Calculated properties

compound  space group  method  average volume per atom [Å³/atom]
V$_{2}$ZnSi$_{3}$  P4/mmm  r2SCAN meta-GGA  12.9
ScRuGa$_{2}$  Fm-3m  r2SCAN meta-GGA  15.3
Sc$_{2}$GaTiO$_{5}$  P-1  r2SCAN+U  12.2
GdIrO$_{3}$  P2$_{1}$/c  r2SCAN meta-GGA  13.3